Simulation summary

With GGA-PBEsol, we obtain for a neutral missing Te atom (VTe) in TeO3 [P6322] (48 atoms per supercell) a net spin magnetization integrated over the cell of 6 μB and a largest atomic spin magnetic moment of 0.809 μB.